Computed values

| formula | symmetry | theory | bulk elastic modulus [GPa] |
|---|---|---|---|
| YScAlN3 | P3m1 | MACE-MPA-0 (machine-learned potential) | 190 |
| ordered Hf0.5Zr0.5Si | P4/mmm | PBE | 117 |
| ordered Sn1.5Ge2.5C | Imm2 | MACE-MPA-0 (machine-learned potential) | 71 |
| CoPt3Ni2 | P2/m | EAM (force field) | 220 |